Calculated properties

r2SCAN meta-GGA gives ZrLuF₆ (No. 225) an atomic volume of 19.3 A^3/atom.
r2SCAN meta-GGA predicts that Ga₂AgLiS₄ (No. 82) has a calculated density of 3.82 g cm⁻³, an energy relative to the most stable decomposition products of -1 meV per atom and a cohesive energy of 3.64 eV per atom.
r2SCAN+U+rVV10 gives CsMnCl4 (P4/mbm) a net spin moment of 0.00 μB per atom.
a learned potential, harmonic, on a structure that the potential relaxed and DFT didn't gives Cr₈CdCa₃O₁₆ (No. 115) a lowest Γ-point optical phonon frequency from a machine-learned potential (negative if imaginary) of 91 cm⁻¹, a MLIP highest zone-center phonon frequency without the non-analytical correction of 699 cm⁻¹, a MLIP-predicted frequency of the softest cell-doubling mode (negative for an unstable mode) of 61 cm⁻¹, a wavenumber of the largest imaginary mode from a machine-learned force field (written as negative, 0 if absent) of 0 cm⁻¹, a MLIP maximum phonon frequency of 699 cm⁻¹ and a ⟨ωph⟩ (ML potential) of 390 cm⁻¹.
r2SCAN meta-GGA gives BeCa₂P₂ (No. 59) a formation energy per atom of -1.13 eV per atom.
r2SCAN meta-GGA gives PbSrLi₂ (No. 225) a formation energy per atom of -0.51 eV per atom.
DFT (PBE) predicts that ordered Ba₀.₅Ca₀.₅O (No. 194) has a calculated density of 5.03 g cm⁻³, an energy relative to the most stable decomposition products of 73 meV per atom and a cohesive energy of 5.17 eV per atom.
r2SCAN+rVV10 predicts that AgRbPo (No. 62) has a G of 15.8 GPa and a Young's modulus (Y) of 40.4 GPa.